Simulation summary

According to r2SCAN meta-GGA, Sn at the [001] Σ13 (510) symmetric tilt grain boundary in bcc Mo (X_Mo substitutional at the GB, distance to GB plane 2.2 Å, one X atom per 0.76 nm²) (remark: this method missed its lab check) has a dopant or impurity segregation energy, bulk Mo substitutional site as zero (negative if trapped) of -0.69 eV.